First-principles data

Formula & System & Theory & Remark & Ru-O distance [Å] & Ru-F distance [Å] & F-Ru-O angle [degrees] \\
\hline
gaseous RuOF & name: fluorooxoruthenium & ωB97X-D3(BJ) & a ground state's spin is unsure & 1.609 & 1.838 & 159 \\